## a-InGaZnO4 (cooling rate 270 K/ps), Ga atom (bonded to 4 O at 1.83 to 1.88 Å), quenched structure 3, no defects
HSE06 on r2SCAN geometries results
remark: such values missed their lab check; a learned potential made the glass
quadrupole coupling C_Q of ⁷¹Ga: 14.6 MHz

## amorphous In-Ga-Zn oxide (In:Ga:Zn = 4:1:1), Ga atom (bonded to 4 O at 1.83 to 1.92 Å), defect-free, quenched sample 4
r2SCAN with semicore states results
remark: such values missed their lab check; a learned potential made the glass
quadrupole coupling C_Q of ⁷¹Ga: 30.2 MHz